Computed values

## wurtzite-phase Al0.67Sc0.33N(0001) layer between two platinum (111) contacts held at the same potential, 8 cation planes thick, ordered alloy with zigzag chains of the rarer cation, fcc Pt strained to fit the film, abrupt single-domain model, polarized from bottom to top, with one added N atom in the bottom electrode, one per 55 Å², neutral cell
r²SCAN+rVV10 results
remark: not checked against measurements
incorporation energy of the added N relative to N2 at 0 K, uncorrected: 0.91 eV
electrons transferred from defect to bottom-electrode atoms (Bader): -0.72
electrons transferred from defect to top-electrode atoms (Bader): 0.03
Bader charge of the added N: -0.67 e
depth of the added N past the electrode's first metal plane: 1.57 Å